PF$_{3}$ (Cm, No. 8)
functional: the Bethe-Salpeter equation for an X-ray absorption spectrum (on r²SCAN's bands)
P K-edge XANES first-peak cross section (BSE): 1.27 Mb